Simulation summary

SnSO4 (Pnma, no. 62), p-type transport / r²SCAN + SOC / Seebeck coefficient S at T = 600 K and doping concentration 1e+18 cm⁻³ 723 μV/K / Seebeck coefficient S at T = 600 K and doping concentration 1e+19 cm⁻³ 524 μV/K / Seebeck coefficient S at T = 600 K and doping concentration 1e+20 cm⁻³ 328 μV/K / Seebeck coefficient S at T = 600 K and doping concentration 1e+21 cm⁻³ 144 μV/K
C6H15NO8 (P21, no. 4), p-type transport / HSE06 + SOC (remark: The holes are so heavy that they may hop rather than move in bands, which the calculation assumes) / Seebeck coefficient S at T = 600 K and doping concentration 1e+18 cm⁻³ 776 μV/K / Seebeck coefficient S at T = 600 K and doping concentration 1e+19 cm⁻³ 577 μV/K / Seebeck coefficient S at T = 600 K and doping concentration 1e+20 cm⁻³ 378 μV/K / Seebeck coefficient S at T = 600 K and doping concentration 1e+21 cm⁻³ 173 μV/K
SrZr4As6O24 (R-3, no. 148), n-type conduction / HSE06 + SOC / Seebeck coefficient S at T = 600 K and doping concentration 1e+18 cm⁻³ -740 μV/K / Seebeck coefficient S at T = 600 K and doping concentration 1e+19 cm⁻³ -541 μV/K / Seebeck coefficient S at T = 600 K and doping concentration 1e+20 cm⁻³ -343 μV/K / Seebeck coefficient S at T = 600 K and doping concentration 1e+21 cm⁻³ -148 μV/K
In4Sc2O9 (P-3c1, no. 165), p-type transport / r²SCAN + SOC / Seebeck coefficient S at T = 600 K and doping concentration 1e+18 cm⁻³ 774 μV/K / Seebeck coefficient S at T = 600 K and doping concentration 1e+19 cm⁻³ 575 μV/K / Seebeck coefficient S at T = 600 K and doping concentration 1e+20 cm⁻³ 379 μV/K / Seebeck coefficient S at T = 600 K and doping concentration 1e+21 cm⁻³ 196 μV/K